Hg$_4$MgTe$_5$ (I$\bar{4}$m2)
functional: HSE06 with spin-orbit coupling
ΔE$_g$ (smallest vertical gap minus band gap, HSE06 with SOC): 0.00 eV
HSE06 band gap reduction due to spin-orbit coupling: 0.29 eV